DFT results

Mo3Ti4 [No. 12] | DFT (PBEsol) | elastic Debye temperature θ_D: 345.2 K
As2Ga2ORb2 [No. 12] | DFT (PBEsol) | elastic Debye temperature θ_D: 245.9 K